At the HSE06 level, La2NSeF [C2/m] shows a mean atomic volume of 22.1 Å3/atom.
At the PBEsol level, FeCo5Ga6 (001) [Immm] (6.0 Å slab) shows a magnetization M of 0.26 Bohr magnetons per atom.